First-principles data

1. Pd5Au [C2/m], (010) surface, 12.4 Å film: r²SCAN average nearest-neighbor distance 2.730 Å, slab thickness between the outermost nuclei 10.98 Å, minimum distance between any two atoms 2.704 Å
2. tetragonal CaPt4P2 (calcium platinum phosphide) [P4_2/mnm], Ca_Pt^{×} defect, supercell size: 28 atoms: HISS density of states N(E) averaged over approximately EF ± 0.4 eV 0.298 states/eV per atom
3. tetragonal BaCuGa3 intermetallic [I4mm], H_i^{×} defect, 25 atoms per supercell, pure elements as reference: GGA-PBEsol ΔEf -0.12 eV
4. tetragonal Mg2HgZn2Se5 (magnesium mercury zinc selenide) [I-4m2], As_Se defect (next to 4 Mg), substitution level 1/25: r2SCAN+D4 total spin magnetic moment of the cell 0.961 μ_B, largest local spin magnetic moment μ_spin 0.287 μ_B
5. tetragonal RhPtAg intermetallic [P4/nmm], Ni_Pt defect, with 12.5% nickel: GGA-PBEsol density of states N(E) averaged over approximately EF ± 0.4 eV 0.972 states/eV per atom
6. Ba4Nb3O10 [I4/mmm], neutral O vacancy (site 2 of 4), 34-atom cell: GGA-PBEsol density of states N(E) averaged over approximately EF ± 0.4 eV 0.320 states/eV per atom
7. Heusler MnPd2In(1 1 0) surface, 6.7 Å thick film: AM05 (remark: doubtful) spin polarization near the Fermi level -28.74 %
8. HfPd5Al [P4/mmm]: HSE density of states N(E) averaged over approximately EF ± 0.4 eV 0.143 states/eV per atom
9. hexagonal Sc3IrGa2Al3 intermetallic [P-62m]: GGA-PBEsol elastic stiffness c33 201.0 GPa, elastic stiffness c44 94.91 GPa, Poisson's ratio (Voigt–Reuss–Hill average) 0.221, polycrystalline P-wave velocity 6.005 km s⁻¹, speed of sound (shear waves, polycrystal) 3.596 km s⁻¹, elastic Debye temperature θD 458.2 K
10. SrMgAu2Ga2 [P-3m1], (10-10) surface, 7.7 Å film: DFT-LDA work function 3.25 eV
11. orthorhombic bismuth manganite(1 0 0) surface [Pnma], 5.6 Å thick film: HSE E_vac − E_VBM 5.92 eV
12. orthorhombic MnSnSb2O8 [Cmmm], Mn_Sb^{×} defect, supercell size: 24 atoms: r²SCAN (remark: not the ground state) average outward displacement of the defect's nearest neighbors 0.006 Å, maximum host-atom displacement Δr_max 0.123 Å